compound  case  method  remark  thermochemical onset at 0 K [eV]
dissociative ionization of gas-phase Ge2H6 by electron impact to give GeH2(GeH3)⁺ + H + 2e⁻  -  ωB97M-V//ωB97X-D3(BJ)  not checked against measurements  10.82
gas-phase ion-pair formation e⁻ + SnCl(NMe2) → Sn(NMe2)⁺ + Cl⁻ + e⁻  -  CCSD(T)//ωB97X-D3(BJ)  not checked against measurements  6.89
electron-induced ion-pair dissociation of gaseous CoH(CO)4 into CO⁺ and CoH(CO)3⁻  -  B2GP-PLYP-D3(BJ)//ωB97X-D3(BJ)  not checked against measurements; the double hybrid and the other functionals disagree; spin-contaminated  15.58
gas-phase dissociative electron attachment e⁻ + Hhfac → CF3C(O)CHC(CF2)OH + F⁻  parent molecule: hexafluoroacetylacetone (enol)  r²SCAN-D4//ωB97X-D3(BJ)  not checked against measurements  1.32
Br⁻ production by DEA to gas-phase GeH2Br with GeH2 as the neutral fragment  -  ωB97M-V//ωB97X-D3(BJ)  not checked against measurements  -0.90
gas-phase dissociative electron attachment e⁻ + BCl(OEt) → BCl + OEt⁻  -  PBE0-D3(BJ)//ωB97X-D3(BJ)  not checked against measurements  2.80
dissociative ionization of gas-phase IrCl2Br2 by electron impact to give IrCl2Br⁺ + Br + 2e⁻  -  B2GP-PLYP-D3(BJ)//ωB97X-D3(BJ)  not checked against measurements; a ground state's spin is unsure  11.18
H atom elimination from CHBr upon gas-phase electron capture to leave the CBr⁻ anion  -  PBE0-D3(BJ)//ωB97X-D3(BJ)  not checked against measurements; a ground state's spin is unsure  1.74
dissociative ionization of gas-phase YI3 by electron impact to give YI2⁺ + I + 2e⁻  -  CCSD(T)//ωB97X-D3(BJ)  not checked against measurements  10.37
gas-phase dissociative electron attachment e⁻ + TaCl4(NHMe) → TaCl3(NHMe) + Cl⁻  -  ωB97M-V//ωB97X-D3(BJ)  not checked against measurements  0.19
the gas-phase dissociative ionization e⁻ + FeI2(CO)4 → FeI2(CO)3 + CO⁺ + 2 e⁻  -  r²SCAN-D4//ωB97X-D3(BJ)  not checked against measurements; a ground state's spin is unsure  15.38
gas-phase dissociative electron attachment e⁻ + RhCp(CO)(SMe2) → RhCp(CO)⁻ + Me2S  -  ωB97M-V//ωB97X-D3(BJ)  not checked against measurements  0.22
the gas-phase dissociative electron attachment e⁻ + AlF3(SMe2) → AlF3⁻ + Me2S  -  ωB97M-V//ωB97X-D3(BJ)  not checked against measurements  0.44
gas-phase dissociative electron attachment e⁻ + CH3C≡CH → CH3CC⁻ + H  parent molecule: propyne  B2GP-PLYP-D3(BJ)//ωB97X-D3(BJ)  not checked against measurements  2.96
gas-phase dissociative electron attachment e⁻ + SiEt(NMe2)3 → Si(NMe2)3 + C2H5⁻  -  B2GP-PLYP-D3(BJ)//ωB97X-D3(BJ)  not checked against measurements  4.01
Cl atom elimination from GeCl4 upon gas-phase electron capture to leave the GeCl3⁻ anion  -  PBE0-D3(BJ)//ωB97X-D3(BJ)  not checked against measurements  -0.03